formula, theory, interface distance d_int [Å]
Si3N4(10−10) (α-silicon nitride type) with a TiN(001) overlayer, r2SCAN+rVV10, 1.78
A-type sesquioxide-type La2O3(0001) with an Al(111) overlayer, r2SCAN+rVV10, 2.07
Ag(111) on HfO2(001) (tetragonal zirconia structure), r2SCAN+rVV10, 2.41
ilmenite-type MgTiO3(10−14) with a Co(0001) overlayer, r2SCAN+rVV10, 1.44
rhombohedral perovskite-type LaAlO3(10−10) with an In(101) overlayer, r2SCAN+rVV10, 2.21
Y(0001) on CaF2(111) (fluorite structure), r2SCAN+rVV10, 2.30
AgMg(110) on CaMoO4(112) (scheelite structure), r2SCAN+rVV10, 1.18
Cd(0001) on SiC(11−20) (4H structure), r2SCAN+rVV10, 2.35
Al2O3(0001) (corundum type) with an Au(111) overlayer, r2SCAN+rVV10, 2.32
fluorite-type CoSi2(111) with an Ir(111) overlayer, r2SCAN+rVV10, 1.92
Mg-terminated cubic perovskite-type KMgF3(001) with a Cu3Au(111) overlayer, r2SCAN+rVV10, 2.52
C(111) (diamond type) with a Tl(0001) overlayer, r2SCAN+rVV10, 2.85